r2SCAN predicts that an O atom (bonded to 1 In, 1 Ga and 1 Zn; 3.57 Å from the defect) at an O vacancy (charge +2; the missing O was bonded to 2 In and 2 Zn; nearest metals Zn at 2.5 Å, Zn at 2.5 Å, In at 2.5 Å, In at 3.0 Å and Zn at 3.1 Å) in a-InGaZnO (In:Ga:Zn = 2:1:3) (remark: not checked against measurements; a learned potential made the glass; without the cell's charged background, about 0.2 eV higher per unit of positive charge; with the core hole its sign may differ) has a ΔE_B(O 1s, initial state) with respect to the pristine-film O average of -0.66 eV and a defect-induced initial-state shift in the O 1s binding energy of the same atom of 0.02 eV.
r2SCAN gives an O interstitial in InGaZnO4 (P2/m) (cation-ordered structure, total magnetic moment 0 μB for q = +2 and 1 μB for q = +1) (remark: one charge would lose its carrier to a band; this method missed its lab check) a double donor level (2+/1+) above E_v of -0.59 eV and a double donor level (2+/1+) below E_c of 2.38 eV.